Computed values

WC run on La3Au2 in R-3c (remark: doubtful: it includes the strain energy of another functional's geometry) finished: energy relative to the I4/mmm phase = 78.04 meV per atom
r2SCAN+D3(BJ) run on AuS in C2/m finished: density = 8.795 g/cm3, mean NN distance = 2.315 angstrom, cell parameter a = 8.206 angstrom, b = 3.500 angstrom, c-axis lattice parameter = 6.203 angstrom, β angle of the conventional unit cell = 103.9 degrees
LC-ωPBE run on HfPtS4 in P1 finished: calculated direct band gap = 6.603 eV
DFT-PBEsol run on HfAgF6 in Fm-3m finished: heat of formation = -2.74 eV per atom